First-principles data

NiPb3P4 (space group I-42m), at 4 GPa | PBE | volume 24.5 Å^3/atom